DFT results

formula	symmetry	functional	result
RhCu6Zn	P-6m2	DFT (r2SCAN)	plasma frequency 4.38 eV; rms Fermi velocity 4.67 ×10⁵ m/s; resistivity times mean free path 12.8 ×10⁻¹⁶ Ω m²; lowest plasma frequency 3.86 eV; highest plasma frequency 5.28 eV; resistivity times mean free path along best axis 9.53 ×10⁻¹⁶ Ω m²
Hf3MnPt12	P4/mmm	DFT (r2SCAN)	plasma frequency 3.17 eV; rms Fermi velocity 3.84 ×10⁵ m/s; resistivity times mean free path 22.1 ×10⁻¹⁶ Ω m²; lowest plasma frequency 2.44 eV; highest plasma frequency 3.48 eV; resistivity times mean free path along best axis 18.4 ×10⁻¹⁶ Ω m²
V2Ir3Pt3	Pm	DFT (r2SCAN)	plasma frequency 3.65 eV; rms Fermi velocity 3.26 ×10⁵ m/s; resistivity times mean free path 13.1 ×10⁻¹⁶ Ω m²; lowest plasma frequency 3.46 eV; highest plasma frequency 3.89 eV; resistivity times mean free path along best axis 11.9 ×10⁻¹⁶ Ω m²
SrPdAl3	Pnma	DFT (r2SCAN)	plasma frequency 3.55 eV; rms Fermi velocity 5.40 ×10⁵ m/s; resistivity times mean free path 22.7 ×10⁻¹⁶ Ω m²; lowest plasma frequency 2.69 eV; highest plasma frequency 4.54 eV; resistivity times mean free path along best axis 14.9 ×10⁻¹⁶ Ω m²
Sc9In2Al	P4/mmm	DFT (r2SCAN)	plasma frequency 2.52 eV; rms Fermi velocity 2.97 ×10⁵ m/s; resistivity times mean free path 25.0 ×10⁻¹⁶ Ω m²; lowest plasma frequency 2.28 eV; highest plasma frequency 2.63 eV; resistivity times mean free path along best axis 23.1 ×10⁻¹⁶ Ω m²
HfRhCuIn	F-43m	DFT (r2SCAN)	plasma frequency 4.49 eV; rms Fermi velocity 4.84 ×10⁵ m/s; resistivity times mean free path 12.0 ×10⁻¹⁶ Ω m²
Sr2AgSn	Fm-3m	DFT (r2SCAN)	plasma frequency 3.59 eV; rms Fermi velocity 4.59 ×10⁵ m/s; resistivity times mean free path 21.8 ×10⁻¹⁶ Ω m²
Sr3Rh2Ge7	Cmmm	DFT (r2SCAN)	plasma frequency 3.91 eV; rms Fermi velocity 5.36 ×10⁵ m/s; resistivity times mean free path 18.1 ×10⁻¹⁶ Ω m²; lowest plasma frequency 2.06 eV; highest plasma frequency 4.60 eV; resistivity times mean free path along best axis 13.0 ×10⁻¹⁶ Ω m²